DFT results

formula & space group & system & method & (-/+) thermodynamic transition level above the valence band edge [eV] & (-/+) thermodynamic transition level below the conduction band edge [eV] \\
\hline
Bi$_{3}$SbO$_{7}$ & P-1, #2 & H$_{i}$ defect & r²SCAN with HSE06 band edges & 2.79 & 0.74 \\